{"compound": "N GB diffusion in fcc Ir (along the Σ7 (321)[-111] symmetric tilt GB)", "method": "GGA-PBEsol", "remark": "the same calculation in r2SCAN missed its lab check", "E_segr vs the solute in its ground-state site in bulk Ir (<0 = bound) [eV]": -1.26}
{"compound": "N diffusion along the coincidence interface of Ir(111) with O-terminated α-quartz SiO2(0001)", "system": "matched at 13:4 surface cells, rotated by 13.9°, SiO2 strained by -0.4% and -0.4%", "method": "RPBE", "remark": "the same calculation in r2SCAN missed its lab check; an idealized interface; some host atoms leave their sites in the lowest form", "E_segr vs the solute in its ground-state site in bulk Ir (<0 = bound) [eV]": -1.89}
{"compound": "diffusion of N along the Ir(111)–TaN(0001) coincidence boundary, with Ta-terminated WC-type TaN", "system": "matched at 16:13 surface cells, rotated by 13.9°, TaN strained by 2.7% and 2.7%", "method": "r²SCAN", "remark": "this method missed its lab check; an idealized interface", "E_segr vs the solute in its ground-state site in bulk Ir (<0 = bound) [eV]": -3.09}
{"compound": "Cl hopping along the Ir/TiN coincidence interface (Ir(111) ∥ TiN(111), N-terminated)", "system": "matched at 16:13 surface cells, rotated by 13.9°, TiN strained by 0.8% and 0.8%", "method": "RPBE", "remark": "the same calculation in r2SCAN missed its lab check; an idealized interface", "E_segr vs the solute in its ground-state site in bulk Ir (<0 = bound) [eV]": -3.68}